First-principles data

Crystal  Symmetry  Method  Shear modulus μ [GPa]  Young's modulus (Y) [GPa]  Transverse contraction ratio  Density [g/cm^3]  Bulk modulus [GPa]  A^U
C6H6BBrO2  P-1  r²SCAN+rVV10  6.0  15.5  0.28  1.93  10.9  2.8
Fe₄CoRh  C2/m  r2SCAN meta-GGA  92.0  239  0.30  8.72  195  0.71
LiCoPdO₄  Imma  r²SCAN+U  72.1  186  0.29  5.62  145  0.28
Sc3Pd7Si4  C2/m  r2SCAN meta-GGA  58.5  156  0.33  7.44  153  0.32
Gd2Mn3Sb4S12  P-1  r2SCAN meta-GGA  26.2  65.6  0.25  4.87  42.8  0.40
Sc₂FeRu₃  R3̄m  r2SCAN meta-GGA  53.6  146  0.36  7.87  178  0.58
SrRh₅P₂  Immm  r2SCAN meta-GGA  63.7  170  0.33  8.74  164  1.6
Ca2TaVO6  P-1  r²SCAN+U  99.4  251  0.26  5.79  176  0.14
IrSi₃P₃  P2₁  r2SCAN meta-GGA  99.9  244  0.22  5.26  144  0.30
Nb₂RhIr₃  Cmmm  r2SCAN meta-GGA  137  355  0.30  15.8  297  0.37
YMgZn  P-62m  r2SCAN meta-GGA  27.8  72.1  0.30  4.37  58.7  4.5
SrCuAuSi₂  I4̄m2  r2SCAN meta-GGA  53.6  135  0.26  7.23  94.3  0.24
VCoIrAl  F4̄3m  r2SCAN meta-GGA  104  271  0.30  10.6  227  1.1
YPdAl₄  Cmcm  r2SCAN meta-GGA  56.6  142  0.26  4.60  97.3  0.32
MgHfAu₂  Fm3̄m  r2SCAN meta-GGA  37.6  103  0.37  13.5  135  1.1
Sr₂Cu₃O₄Cl₂  I4/mmm  r2SCAN meta-GGA  32.5  83.4  0.28  4.40  43.4  3.5
HfZrZn  I4mm  r2SCAN meta-GGA  57.6  147  0.28  9.29  112  1.4
K3SiF7  P4/mbm  r2SCAN meta-GGA  18.2  46.7  0.28  2.88  35.4  1.7
Ag₃Ni₃PtO₈  C2/m  r²SCAN+U  29.0  80.4  0.39  7.25  115  10
La₂CF  R3̄m  r2SCAN meta-GGA  43.1  110  0.27  6.54  78.2  0.78
cubic antiperovskite Sr₃SiO  Pm3̄m  r²SCAN+rVV10  43.5  103  0.18  4.04  54.4  0.02
HfZrMoCu  F4̄3m  r2SCAN meta-GGA  59.7  158  0.32  10.1  149  0.11
C₄H₂₂Cl₃NdO₁₀  P1̄  r²SCAN+rVV10  11.2  29.8  0.32  2.16  26.9  0.80
AuRhSe₄  P2/m  r2SCAN meta-GGA  35.1  85.7  0.22  7.72  46.5  0.98